Simulation summary

When Mn2VSbO6 (space group P1) is calculated with r2SCAN+U, the density is 5.47 g/cm³ and the energy above competing phases is 17 meV/atom.